DFT results

At the HSE06-D3(BJ)//r²SCAN+rVV10 with a ωB97M-V cluster correction level, the reaction Si-O-H* + SiH3(NiPr2) → Si-O-SiH3* + HNiPr2 (next cycle's ligand exchange; following O-H* + SiCl4 → O-SiCl3* + HCl and then O-SiCl3* + H2O → O-SiCl2(OH)* + HCl and then O-SiCl2(OH)* + H2O → O-SiCl(OH)2* + HCl and then O-SiCl(OH)2* + H2O → O-Si(OH)3* + HCl; the grafted Si is bonded to one O of the surface) on α-cristobalite SiO2(101) with 4.9 single silanols per nm² (1.63 nm² cell) (remark: not checked against measurements; the by-product is still bonded) shows a reaction energy ΔE from non-interacting reactants to adsorbed products, desorption not included of -0.68 eV and a ΔE_des (gaseous product) of 0.03 eV. According to rev-vdW-DF2, the reaction Ir(MeCp)* + O* → Ir* + cyclo[C(CH3)CH(O)CHCHCH]* on Ir(100) (remark: this method puts whole depositions too far uphill) has an energy change of the surface reaction, each species adsorbed on its own of 0.69 eV. At the r²SCAN+rVV10//rev-vdW-DF2 level, Al(CH3)2* + RhCl(CO)2* → Al(CH3)2Cl* + Rh(CO)2* on Rh(100) (remark: this method puts whole depositions too far uphill) shows an energy change of the surface reaction, each species adsorbed on its own of -0.27 eV. At the optB88-vdW//rev-vdW-DF2 level, the step H2O* → OH* + H* on TMM-precovered Ru(0001) (2.9 TMM/nm²) (1.02 nm² cell, tmm: trimethylenemethane) (remark: not checked against measurements) shows an energy change of the surface reaction, each species adsorbed on its own of -0.41 eV.